First-principles data

[CHGNet 0.3.0 (machine-learned potential)] rhombohedral GaAlN2 in R3m, +3.6% (0001) biaxial strain, out-of-plane dimension fixed: energy relative to the unstrained cell = 34.76 meV/atom, mean in-plane stress, positive in tension = 13.03 GPa
[WC] Rb4SSe in P4/mmm, +1% biaxial strain in the (001) plane, other dimensions held: energy relative to the unstrained cell = 0.843 meV/atom, mean in-plane stress, positive in tension = 0.371 GPa
[r²SCAN] La2CrMoO8 in C2, +3% uniaxial strain along [001] (remark: doubtful): energy relative to the unstrained cell = 2.521 meV/atom, uniaxial stress, positive in tension = 2.110 GPa
[PET-OMat-S (machine-learned potential)] monoclinic Cs2WO2S2 in C2/c, under biaxial strain of -2.25% in the (001) plane: energy relative to the unstrained cell = 1.821 meV/atom, mean in-plane stress, positive in tension = -0.406 GPa